{"formula": "amorphous Al₂O₃ film surface with an areal OH density of 7.2/nm²", "case": "reaction Mo(CO)6 → Mo(CO)5* + CO at a full inhibitor layer of isopropanol (bound by iPrOH + OH* → C3H7O* + H2O; 3.6 per nm²), 1.11 nm² cell, gas at 10 Pa", "xc": "transition-state theory on HSE06-D3(BJ)//r²SCAN+rVV10", "remark": "not checked against measurements; a surface atom is drawn up, over an unknown barrier; from a constrained structure, not a true saddle; one patch of a glass that a learned potential made; the slab has a lower form; with estimated vibrations", "log10 k_fwd (k_fwd in s⁻¹, adsorbed reactant) at 250 °C": -33.2}
{"formula": "the reaction 14/3 WSi2(s) + W((CH3)3CN)2(N(CH3)2)2(g) → Si3N4(s) + 19/3 SiC(s) + 17/3 WC(s) + 15 H2(g)", "xc": "rev-vdW-DF2", "remark": "this method missed its lab check, putting depositions too far uphill", "ΔE_elec of reaction [eV]": -4.78, "Gibbs free energy of reaction at 200 °C and 1 bar partial pressure of each gas [eV]": -15.00, "Gibbs free energy of reaction at 300 °C and 1 bar partial pressure of each gas [eV]": -16.43, "Gibbs free energy of reaction at 400 °C and 1 bar partial pressure of each gas [eV]": -17.90}
{"formula": "the gas-phase dissociation TaOCl2 → TaOCl + Cl", "xc": "PBE0-D3(BJ)//ωB97X-D3(BJ)", "remark": "not checked against measurements; a ground state's spin is unsure; lacks the spin-orbit correction", "0 K bond dissociation energy [eV]": 5.36}
{"formula": "Si(100)-(2×1) with coadsorbed NH₂ and H (one pair per dimer, all NH₂ along one edge of the dimer row)", "case": "band of the symmetric N-H stretch of NH2 bonded to Si (the lower in wavenumber of 2 such; one mode per cell) at the reacting site after the step N-H* + MoO2Cl2 → N-MoO2Cl* + HCl, 1.2 nm² cell", "xc": "rev-vdW-DF2", "remark": "the product may have lower forms", "harmonic wavenumber [cm-1]": 3350}
{"formula": "reactant complex (RC) for the insertion reaction ZrCl₄ + SiCl₂ → Zr(SiCl₃)Cl₃ in the gas phase", "case": "singlet", "xc": "PBE0-D3(BJ)//ωB97X-D3(BJ)", "remark": "not checked against measurements", "relative enthalpy at 298 K (vs. separated reactants) [kJ mol⁻¹]": -69.8}
{"formula": "one Hf atom on free-standing monolayer 1H-WS2 with O in place of one S of the upper face", "xc": "HSE06+rVV10 on r²SCAN+rVV10 geometries", "remark": "the same calculation in r2SCAN+rVV10 missed its lab check; a lower state that displaces an atom of the sheet isn't counted", "binding energy at the global-minimum site with respect to the free atom, positive if bound [eV]": 3.75, "energy at the most stable site relative to an adatom on the pristine sheet [eV]": -1.76}
{"formula": "quartz (silicon(IV) oxide)", "sg": "P3₂21", "case": "F interstitial migration, path: the lowest for long-range travel along one line, charge -1", "xc": "PBEsol", "remark": "a rival form or path lies close; not checked against measurements", "ΔVm (> 0 if the migration barrier rises under compression) [Å³]": -5.9, "∂Em/∂ε_biax in the (001) plane, tensile strain positive [meV/%]": 42, "min. dE_m/dε over orientations (uniaxial stress ∥ [100], tensile ε > 0) [meV/%]": -2, "maximum strain derivative of the migration barrier over orientations, uniaxial stress along [100] (tensile strain positive) [meV/%]": 28}
{"formula": "aq. reaction producing SiF(OH)(CH₃)₂ + SiH₃(OH) from Si(OH)(CH₃)₂(OSiH₃) + HF", "case": "undissociated molecules at 1 mol/L in pure water, no explicit solvent", "xc": "ωB97M-V/C-PCM//B3LYP-D4", "remark": "checked against only a few measurements", "free energy of reaction ΔGr (T = 25 °C) [kJ mol⁻¹]": -32.7}
{"formula": "cleavage of adsorbed RhO(hfac) into surface-bound RhO and hexafluoroacetylacetonate fragments on Rh(211)", "case": "hfac: hexafluoroacetylacetonate", "xc": "harmonic transition-state theory on rev-vdW-DF2", "remark": "this method missed its lab check on barriers; the barrier may be too low, as DFT didn't follow the whole path; the saddle is mainly another motion than the bond's breaking", "lg(k_fwd/s⁻¹) at 200 °C": 6.3, "lg(k_fwd/s⁻¹) at 300 °C": 7.6, "lg(k_fwd/s⁻¹) at 400 °C": 8.5, "lg(k_rev/s⁻¹) at 300 °C, site-normalised, unit coverages": 6.6}
{"formula": "aqueous-phase H₂O₂ oxidation of the Ge-H bond in Ge(OH)₃-H", "case": "3 further explicit waters, etchant at 1 mol/L, multistep oxidation", "xc": "ωB97M-V/C-PCM//B3LYP-D4", "remark": "this method missed its lab check; probably too high, as this functional overestimates saddles with a long O-O bond", "G_rel of TS2 (H–O formation, Ge–H and O–O scission, 25 °C, zero at isolated reactants) [kJ mol⁻¹]": 134.7}
{"formula": "aq. reaction producing ZrF₃(OH) + Zr(OH)₄ from H₂O + Zr(OH)₃(OZrF₃)", "case": "undissociated molecules at 1 mol/L in pure water, no explicit solvent", "xc": "LC-ωPBE-D3(BJ)/SMD//B3LYP-D4", "remark": "checked against only a few measurements", "free energy of reaction ΔGr (T = 25 °C) [kJ mol⁻¹]": 10.4}
{"formula": "gas-phase electron-impact dissociative ionization CHFBrI + e⁻ → Br⁺ + CHFI + 2e⁻", "xc": "ωB97M-V//ωB97X-D3(BJ)", "0 K thermochemical threshold energy [eV]": 14.41}
{"formula": "clean Cu(111)", "case": "I atom (bonded to 3 Cu of the surface; one of 4 alike) of reacted SnI4 (split into I2Sn (on Cu) and 2 × I (on Cu)), coverage 1.14 per nm²", "xc": "PBEsol ΔSCF on r²SCAN+rVV10 geometries", "remark": "not checked against measurements; other products may be lower", "chemical shift of the iodine 3d5/2 binding energy relative to iodine bonded to tin in SnI₄ vapour, corrected by adding the work function of the adsorbate-free surface [eV]": -1.94}
{"formula": "SiCl₃I* → SiCl₃* + I* on the Si-terminated Mo₃Si(110) surface", "xc": "optB88-vdW//rev-vdW-DF2", "remark": "the same calculation in rev-vdW-DF2 missed its lab check; an adsorbed state has a lower form, perhaps behind a barrier; DFT didn't follow the whole path", "transition-state energy relative to the adsorbed reactant [eV]": 0.12}
{"formula": "gas-phase dissociative electron attachment e⁻ + c-C3F6 → C3F5 (SMILES F[C]1C(F)(F)C1(F)F) + F⁻", "case": "parent molecule: hexafluorocyclopropane", "xc": "r²SCAN-D4//ωB97X-D3(BJ)", "remark": "not checked against measurements", "0 K thermochemical threshold energy [eV]": 1.53}
{"formula": "clean Si₀.₇₅Ge₀.₂₅(001)-(2×1), coherently strained to the Si lattice constant (−1.0%)", "case": "reaction Ge (adatom) + Si (top layer) → Ge (top layer) + Si (adatom) (an adatom's exchange into the top layer), 2.36 nm² cell", "xc": "RPBE//r²SCAN+rVV10", "remark": "not checked against measurements; one random arrangement of the alloy", "energy change of the reaction [eV]": 0.32}